Calculations on trigonal ZnTiS2Cl2 (P-3m1, trigonal) with HSEsol yield a formation energy of -1.38 eV per atom.